DFT results

PBE gives CsLi5S3 [P4/nmm] a magnetization M of 0.00 μB per atom.